DFT results

According to HSE06, a Si vacancy near the interface of a pseudomorphic Ge layer grown on Si(001) (depth 0.7 Å in Si (interface 1), 2 Ge + 2 Si coordination) (remark: one site in one model; this method missed its lab check) has an isotropic hyperfine coupling constant A_iso of the 29Si nucleus with the most spin density, charge state -1 of -353.5 MHz.
At the HSE06 level, interstitial O near the SiO₂/4H-SiC interfaces on both polar faces (model 3) (0.7 Å into the amorphous SiO2 from interface 1, the Si face, (0001), of 4H-SiC against SiO2, bonded to 1 C + 1 Si at charge +2, bonded to 2 Si at charge -2) (remark: one site in one model; a charge may be bound only by the small cell; this method missed its lab check) shows an isotropic hyperfine coupling constant A_iso of the 29Si nucleus with the most spin density, charge state -1 of -222.2 MHz.
At the HSE06 level, O_i near the interfaces of the HfO₂/SiO₂/Si(110) stack (amorphous SiO₂ side, 0.7 Å from Si/SiO₂ interface 1 at the upper Si(110) face, 0 charge state bonded to 2 Si, -2 state to 2 Si) (remark: one site in one model; its rebonding leaves an atom further out short of a bond; its depth differs with its charge; this method missed its lab check) shows an isotropic hyperfine coupling constant A_iso of the 29Si nucleus with the most spin density, charge state -1 of -376.3 MHz.
According to HSE06, the P_Si–H complex near the Si(001)/Si₄O₅N₂ interface (in the silicon, 7.7 Å away from interface 1) (remark: one site in one model; its depth differs with its charge; this method missed its lab check) has an isotropic hyperfine coupling constant A_iso of the 29Si nucleus with the most spin density, charge state +1 of -223.4 MHz.
At the HSE06 level, the V_Si(H)_2 defect near the interface of a SiO₂ overlayer on Si-strained Si₀.₇₅Ge₀.₂₅(001) (within Si₀.₇₅Ge₀.₂₅, 3.5 Å from interface no. 1) (remark: one site in one model; this method missed its lab check) shows an isotropic hyperfine coupling constant A_iso of the 29Si nucleus with the most spin density, charge state -1 of -468.7 MHz.
At the HSE06 level, a near-interfacial V_Si center in a Si₂N₂O-on-Si(001) stack (Si side of interface 2, 3.5 Å in, site bound to 4 Si) (remark: one site in one model; its rebonding leaves an atom further out short of a bond; this method missed its lab check) shows an isotropic hyperfine coupling constant A_iso of the 29Si nucleus with the most spin density, charge state +1 of -210.1 MHz.
At the HSE06 level, the C_Si–H complex near the Si(001)/Si₃N₄ interface (in the silicon, 3.8 Å away from interface 1) (remark: one site in one model; this method missed its lab check) shows an isotropic hyperfine coupling constant A_iso of the 29Si nucleus with the most spin density, charge state 0 of -672.1 MHz.
At the HSE06 level, a near-interfacial germanium vacancy in a SiO₂/Si₀.₅Ge₀.₅ heterostructure ((001) orientation, Si₀.₅Ge₀.₅ strained to match Si) (at a depth of 4.9 Å in the Si₀.₅Ge₀.₅ from interface 1, with 2 Ge + 2 Si as nearest neighbors) (remark: one site in one model; this method missed its lab check) shows an isotropic hyperfine coupling constant A_iso of the 29Si nucleus with the most spin density, charge state +1 of -297.1 MHz.
At the HSE06 level, V_O + 2 H near the a-Al₂O₃/a-SiO₂ interface (in the amorphous SiO₂, 1.7 Å away from interface 1) (remark: one site in one model; this method missed its lab check) shows an isotropic hyperfine coupling constant A_iso of the 29Si nucleus with the most spin density, charge state +1 of -933.3 MHz.
At the HSE06 level, an O-vacancy defect near the SiO₂/Si₀.₂₅Ge₀.₇₅(001) interface, Si₀.₂₅Ge₀.₇₅ strain-free (distance to interface 2 = 1.6 Å, in a-SiO₂, Si coordination number 2) (remark: one site in one model; this method missed its lab check) shows an isotropic hyperfine coupling constant A_iso of the 29Si nucleus with the most spin density, charge state +1 of -664.2 MHz.
At the HSE06 level, a Si vacancy near the interface of nitrided SiO2 on Si(110) (Si side of interface 1, 8.4 Å in, site bound to 4 Si) (remark: one site in one model; this method missed its lab check) shows an isotropic hyperfine coupling constant A_iso of the 29Si nucleus with the most spin density, charge state -1 of -356.0 MHz.
According to HSE06, Hf on Si's site near the interface of HfO2 on Si(001) (2.7 Å into the Si from interface 2, the lower (001) face of Si against HfO2, at a site bonded to 4 Si) (remark: one site in one model; this method missed its lab check) has an isotropic hyperfine coupling constant A_iso of the 29Si nucleus with the most spin density, charge state +1 of -69.5 MHz.